Calculations on I-42d ZnSnP2(110) on I-42d MgSiAs2(110) with r2SCAN+rVV10 with HSE06 band edges (remark: this method missed its lab check) yield a valence band offset E$_{v}$(ZnSnP$_{2}$) − E$_{v}$(MgSiAs$_{2}$) of 0.19 eV and a conduction band offset E$_{c}$(ZnSnP$_{2}$) − E$_{c}$(MgSiAs$_{2}$) of 0.15 eV. Calculations on indium(I) iodide (010) covered by HgCdTe$_{2}$(100) [zincblende (110)] with r2SCAN+rVV10 with HSE06 band edges yield a valence band offset E$_{v}$(HgCdTe$_{2}$) − E$_{v}$(InI) of 0.05 eV and a conduction band offset E$_{c}$(HgCdTe$_{2}$) − E$_{c}$(InI) of -0.93 eV. With r2SCAN+rVV10 with HSE06 band edges, we obtain for niobium iron antimonide (110) covered by lanthanum yttrium oxide (100) a valence band offset E$_{v}$(LaYO$_{3}$) − E$_{v}$(NbFeSb) of -3.30 eV and a conduction band offset E$_{c}$(LaYO$_{3}$) − E$_{c}$(NbFeSb) of 1.80 eV. Calculations on zinc oxide (10$\bar{1}$0) covered by aluminum nitride (10$\bar{1}$0) with r2SCAN+rVV10 with HSE06 band edges yield a valence band offset E$_{v}$(AlN) − E$_{v}$(ZnO) of 0.13 eV and a conduction band offset E$_{c}$(AlN) − E$_{c}$(ZnO) of 3.25 eV. Experiment gives the interface of AlN with ZnO a valence band offset of 0.4 eV (in size, film, ZnO grown by plasma-enhanced MBE, XPS) and a conduction band offset of 3.3 eV (AlN's edge is the higher, film, ZnO grown by plasma-enhanced MBE, XPS). Calculations on BaMg$_{2}$Sb$_{2}$(0001) covered by RbLaSe$_{2}$(10$\bar{1}$1) with r2SCAN+rVV10 with HSE06 band edges yield a valence band offset E$_{v}$(RbLaSe$_{2}$) − E$_{v}$(BaMg$_{2}$Sb$_{2}$) of -1.48 eV and a conduction band offset E$_{c}$(RbLaSe$_{2}$) − E$_{c}$(BaMg$_{2}$Sb$_{2}$) of 0.23 eV. Calculations on magnesium silicon arsenide (110) covered by silver gallium sulfide (110) with r2SCAN+rVV10 with dielectric-dependent hybrid r2SCAN band edges (remark: not checked against measurements) yield a valence band offset E$_{v}$(AgGaS$_{2}$) − E$_{v}$(MgSiAs$_{2}$) of -0.80 eV and a conduction band offset E$_{c}$(AgGaS$_{2}$) − E$_{c}$(MgSiAs$_{2}$) of -0.13 eV. With r2SCAN+rVV10 with HSE06 band edges, we obtain for cubic cadmium sulfide (110) covered by RbNdS$_{2}$(10$\bar{1}$4) (remark: 4f levels left out) a valence band offset E$_{v}$(RbNdS$_{2}$) − E$_{v}$(CdS) of -0.03 eV and a conduction band offset E$_{c}$(RbNdS$_{2}$) − E$_{c}$(CdS) of 0.94 eV. Calculations on F-43m AlP(110) on P-4m2 AlGaAs2(100) [zincblende (110)], fit 3 with HSE06 (remark: this method missed its lab check) yield a valence band offset E$_{v}$(AlP) − E$_{v}$(AlGaAs$_{2}$) of -0.88 eV and a conduction band offset E$_{c}$(AlP) − E$_{c}$(AlGaAs$_{2}$) of -0.38 eV. With r2SCAN+rVV10 with HSE06 band edges, we obtain for scandium oxide (100) covered by rubidium hexachloroplatinate (100) a valence band offset E$_{v}$(Rb$_{2}$PtCl$_{6}$) − E$_{v}$(Sc$_{2}$O$_{3}$) of -1.26 eV and a conduction band offset E$_{c}$(Rb$_{2}$PtCl$_{6}$) − E$_{c}$(Sc$_{2}$O$_{3}$) of -3.93 eV. With HSE06, we obtain for cadmium silicon arsenide (101) covered by cadmium tin phosphide (101) (remark: not checked against measurements) a valence band offset E$_{v}$(CdSnP$_{2}$) − E$_{v}$(CdSiAs$_{2}$) of -0.17 eV and a conduction band offset E$_{c}$(CdSnP$_{2}$) − E$_{c}$(CdSiAs$_{2}$) of -0.43 eV. With r2SCAN+rVV10 with HSE06 band edges, we obtain for silver aluminum telluride (110) covered by indium arsenide (110), coincidence cell 2 (remark: this method missed its lab check) a valence band offset E$_{v}$(InAs) − E$_{v}$(AgAlTe$_{2}$) of 0.32 eV and a conduction band offset E$_{c}$(InAs) − E$_{c}$(AgAlTe$_{2}$) of -1.36 eV. With r2SCAN+rVV10 with HSE06 band edges, we obtain for strontium fluoride (111) covered by BiCuS$_{2}$(100) a valence band offset E$_{v}$(BiCuS$_{2}$) − E$_{v}$(SrF$_{2}$) of 4.97 eV and a conduction band offset E$_{c}$(BiCuS$_{2}$) − E$_{c}$(SrF$_{2}$) of -2.89 eV. Calculations on copper indium telluride (001) covered by zinc telluride (100), coincidence cell 2 with r2SCAN+rVV10 with dielectric-dependent hybrid r2SCAN band edges (remark: not checked against measurements) yield a valence band offset E$_{v}$(ZnTe) − E$_{v}$(CuInTe$_{2}$) of -0.66 eV and a conduction band offset E$_{c}$(ZnTe) − E$_{c}$(CuInTe$_{2}$) of 0.86 eV. Calculations on copper tantalum sulfide (110) covered by indium arsenide (110) with r2SCAN+rVV10 with HSE06 band edges yield a valence band offset E$_{v}$(InAs) − E$_{v}$(Cu$_{3}$TaS$_{4}$) of 0.70 eV and a conduction band offset E$_{c}$(InAs) − E$_{c}$(Cu$_{3}$TaS$_{4}$) of -1.86 eV. Calculations on barium sulfide (100) covered by SiC$_{2}$N$_{4}$(100) with r2SCAN+rVV10 with HSE06 band edges yield a valence band offset E$_{v}$(SiC$_{2}$N$_{4}$) − E$_{v}$(BaS) of -0.83 eV and a conduction band offset E$_{c}$(SiC$_{2}$N$_{4}$) − E$_{c}$(BaS) of 1.67 eV. Calculations on AlGaAs$_{2}$(100) [zincblende (110)] covered by cadmium silicon arsenide (110) with r2SCAN+rVV10 (remark: not checked against measurements) yield a valence band offset E$_{v}$(CdSiAs$_{2}$) − E$_{v}$(AlGaAs$_{2}$) of 0.06 eV and a conduction band offset E$_{c}$(CdSiAs$_{2}$) − E$_{c}$(AlGaAs$_{2}$) of -0.20 eV.